Computed values

compound; case; method; remark; result
amorphous Ga-Zn oxide (Ga:Zn = 2:1); "Zn atom (bonded to 4 O; 3.47 Å from the defect) at interstitial H (charge +1; as a hydroxyl; nearest metals Ga at 2.4 Å, Ga at 2.5 Å, Zn at 2.5 Å, Ga at 2.6 Å and Ga at 3.4 Å)"; LAK on r2SCAN geometries; "such values missed their lab check; a learned potential made the glass; includes a lasting rearrangement of the glass; the sign means little, as η is near 1"; QCC C_Q for Zn-67 -25.9 MHz
a-In-Zn-O (cation ratio In:Zn = 5:1); "Zn atom (bonded to 4 O; 3.69 Å from the defect) at an O vacancy (charge +2; the missing O was bonded to 4 In; nearest metals In at 2.4 Å, In at 2.4 Å, In at 2.5 Å, In at 2.6 Å and Zn at 3.7 Å)"; HSE06 on r2SCAN geometries; "such values missed their lab check; a learned potential made the glass; the sign means little, as η is near 1"; QCC C_Q for Zn-67 15.8 MHz
a-Ga-Zn-O (cation ratio Ga:Zn = 1:5); "Zn atom (bonded to 4 O; 3.47 Å from the defect) at an O vacancy holding two H (charge 0; as two H on metals; the missing O was bonded to 1 Ga and 3 Zn; nearest metals Ga at 1.8 Å, Zn at 2.0 Å, Zn at 2.7 Å, Zn at 2.8 Å and Zn at 3.1 Å)"; HSE06 on r2SCAN geometries; "such values missed their lab check; a learned potential made the glass"; QCC C_Q for Zn-67 18.1 MHz
a-In-Zn-O (cation ratio In:Zn = 2:1); Zn atom (bonded to 4 O at 1.91 to 1.98 Å), defect-free, melt-quenched sample 4; DFT-r2SCAN; "such values missed their lab check; a learned potential made the glass"; "QCC C_Q for Zn-67 -12.2 MHz; quadrupole asymmetry parameter η 0.20"
amorphous In-Zn oxide (In:Zn = 1:5); "Zn atom (bonded to 4 O; to 5 O without the defect; 2.95 Å from the defect) at an O vacancy holding one H (charge -1; as H on metal; the missing O was bonded to 2 In and 1 Zn; nearest metals In at 1.7 Å, Zn at 1.8 Å, In at 2.6 Å, Zn at 2.8 Å and In at 3.0 Å)"; LAK on r2SCAN geometries; "such values missed their lab check; a learned potential made the glass; it may ionize in a larger cell; metals trap two of the electrons, and in HSE06 such forms are almost never as stable as charge +1"; QCC C_Q for Zn-67 18.4 MHz
a-In-Zn-O (cation ratio In:Zn = 1:1); "Zn atom (bonded to 3 O; to 4 O without the defect; 1.68 Å from the defect) at an O vacancy (charge 0; the missing O was bonded to 2 In and 2 Zn; nearest metals In at 1.4 Å, Zn at 1.7 Å, In at 2.6 Å, Zn at 2.7 Å and Zn at 3.0 Å)"; HSE06 on r2SCAN geometries; "such values missed their lab check; a learned potential made the glass; it may ionize in a larger cell"; QCC C_Q for Zn-67 24.5 MHz
a-InGaZnO (In:Ga:Zn = 1:1:2); "Zn atom (neighbours O at 1.96, 1.98 and 2.03 Å; H at 1.73 Å; nearest metal Ga at 2.75 Å; 1.73 Å from the defect) at interstitial H (charge -1; as H on metal; nearest metals Zn at 1.7 Å, In at 2.0 Å, In at 2.8 Å, Zn at 3.1 Å and Ga at 3.4 Å)"; LAK on r2SCAN geometries; "such values missed their lab check; a learned potential made the glass; usually not the lowest form at this charge"; "QCC C_Q for Zn-67 -13.0 MHz; quadrupole asymmetry parameter η 0.52"
a-Ga-Zn-O (cation ratio Ga:Zn = 1:2); "Zn atom (bonded to 4 O and 1 H; to 4 O without the defect; 1.96 Å from the defect) at interstitial H (charge -1; as H on metal; nearest metals Zn at 1.6 Å, Zn at 2.0 Å, Zn at 2.7 Å, Zn at 2.9 Å and Zn at 3.0 Å)"; HSE06 on r2SCAN geometries; "such values missed their lab check; a learned potential made the glass; usually not the lowest form at this charge; includes a lasting rearrangement of the glass"; QCC C_Q for Zn-67 20.5 MHz
a-In-Zn-O (cation ratio In:Zn = 1:3); Zn atom (bonded to 4 O at 1.90 to 2.14 Å), defect-free, melt-quenched sample 5; HSE06 on r2SCAN geometries; "such values missed their lab check; a learned potential made the glass"; QCC C_Q for Zn-67 36.7 MHz
a-Ga-Zn-O (cation ratio Ga:Zn = 5:1); Zn atom (bonded to 4 O at 1.95 to 2.00 Å), defect-free, melt-quenched sample 8; DFT-r2SCAN; "such values missed their lab check; a learned potential made the glass"; "QCC C_Q for Zn-67 13.5 MHz; quadrupole asymmetry parameter η 0.85"
a-InGaZnO (In:Ga:Zn = 2:1:3); "Zn atom (bonded to 4 O; 3.28 Å from the defect) at an O vacancy holding one H (charge +1; as H on metal; the missing O was bonded to 3 In and 1 Zn; nearest metals In at 2.0 Å, Zn at 2.3 Å, In at 2.4 Å, In at 2.5 Å and Zn at 2.8 Å)"; LAK on r2SCAN geometries; "such values missed their lab check; a learned potential made the glass; the sign means little, as η is near 1"; QCC C_Q for Zn-67 24.3 MHz
a-InGaZnO (In:Ga:Zn = 3:2:1); "Zn atom (bonded to 4 O; to 5 O without the defect; 2.45 Å from the defect) at an O vacancy holding one H (charge +1; as H on metal; the missing O was bonded to 1 Ga and 3 Zn; nearest metals Ga at 1.8 Å, Zn at 2.1 Å, Zn at 2.4 Å, Zn at 2.5 Å and In at 3.2 Å)"; LAK on r2SCAN geometries; "such values missed their lab check; a learned potential made the glass"; QCC C_Q for Zn-67 26.6 MHz
a-InGaZnO (In:Ga:Zn = 1:3:6); Zn atom (bonded to 5 O at 1.92 to 2.33 Å), defect-free, melt-quenched sample 6; DFT-r2SCAN; "such values missed their lab check; a learned potential made the glass"; "QCC C_Q for Zn-67 -17.8 MHz; quadrupole asymmetry parameter η 0.66"
amorphous Ga-Zn oxide (Ga:Zn = 1:1); Zn atom (bonded to 3 O at 1.90 to 1.94 Å), defect-free, quenched sample 5; DFT-r2SCAN; "such values missed their lab check; a learned potential made the glass"; "QCC C_Q for Zn-67 49.3 MHz; quadrupole asymmetry parameter η 0.20"
amorphous In-Ga-Zn oxide (In:Ga:Zn = 1:1:4); "Zn atom (bonded to 3 O and 1 H; to 4 O without the defect; 1.84 Å from the defect) at an O vacancy holding two H (charge 0; as two H on metals; the missing O was bonded to 1 In, 1 Ga and 2 Zn; nearest metals Ga at 1.8 Å, Zn at 2.1 Å, In at 2.4 Å, Zn at 2.6 Å and Ga at 3.3 Å)"; LAK on r2SCAN geometries; "such values missed their lab check; a learned potential made the glass"; QCC C_Q for Zn-67 -28.2 MHz
a-In-Zn-O (cation ratio In:Zn = 1:2); "Zn atom (bonded to 4 O; 2.56 Å from the defect) at an O vacancy holding one H (charge -1; as H on metal; the missing O was bonded to 2 In and 2 Zn; nearest metals In at 1.9 Å, Zn at 2.1 Å, Zn at 2.1 Å, In at 2.2 Å and Zn at 3.5 Å)"; LAK on r2SCAN geometries; "such values missed their lab check; a learned potential made the glass; it may ionize in a larger cell; metals trap two of the electrons, and in HSE06 such forms are almost never as stable as charge +1"; QCC C_Q for Zn-67 -18.1 MHz
a-InGaZnO (In:Ga:Zn = 1:4:1); "Zn atom (bonded to 4 O; 3.55 Å from the defect) at an O vacancy (charge +2; the missing O was bonded to 1 In, 1 Ga and 1 Zn; nearest metals Ga at 2.0 Å, Zn at 2.3 Å, In at 2.8 Å, Ga at 3.1 Å and Zn at 3.1 Å)"; LAK on r2SCAN geometries; "such values missed their lab check; a learned potential made the glass; includes a lasting rearrangement of the glass; the sign means little, as η is near 1"; QCC C_Q for Zn-67 -20.4 MHz
a-InGaZnO (In:Ga:Zn = 5:1:6); "Zn atom (bonded to 4 O; 2.80 Å from the defect) at interstitial H (charge +1; as a hydroxyl; nearest metals Zn at 2.5 Å, Zn at 2.5 Å, Zn at 2.5 Å, Zn at 2.6 Å and Zn at 2.8 Å)"; DFT-r2SCAN; "such values missed their lab check; a learned potential made the glass; includes a lasting rearrangement of the glass"; "QCC C_Q for Zn-67 24.5 MHz; quadrupole asymmetry parameter η 0.13"
amorphous InGaZnO4 (cooled at 3 K/ps); Zn atom (bonded to 5 O at 1.95 to 2.17 Å), defect-free, quenched sample 6; HSE06 on r2SCAN geometries; "such values missed their lab check; a learned potential made the glass; the sign means little, as η is near 1"; QCC C_Q for Zn-67 -18.2 MHz
a-InGaZnO (In:Ga:Zn = 3:1:1); "Zn atom (bonded to 4 O; 3.91 Å from the defect) at an O vacancy (charge 0; the missing O was bonded to 3 In and 1 Zn; nearest metals In at 2.0 Å, In at 2.1 Å, Zn at 2.5 Å, In at 2.7 Å and Zn at 2.9 Å)"; DFT-r2SCAN; "such values missed their lab check; a learned potential made the glass; it may ionize in a larger cell"; "QCC C_Q for Zn-67 15.3 MHz; quadrupole asymmetry parameter η 0.64"
a-InGaZnO (In:Ga:Zn = 1:2:1); "Zn atom (bonded to 4 O; 2.31 Å from the defect) at interstitial H (charge +1; as a hydroxyl; nearest metals Zn at 2.3 Å, In at 2.4 Å, Ga at 2.6 Å, In at 2.6 Å and Ga at 2.8 Å)"; LAK on r2SCAN geometries; "such values missed their lab check; a learned potential made the glass"; QCC C_Q for Zn-67 27.4 MHz
amorphous In-Ga-Zn oxide (In:Ga:Zn = 5:1:3); Zn atom (bonded to 5 O at 1.99 to 2.20 Å), defect-free, quenched sample 5; HSE06 on r2SCAN geometries; "such values missed their lab check; a learned potential made the glass; the sign means little, as η is near 1"; QCC C_Q for Zn-67 -18.1 MHz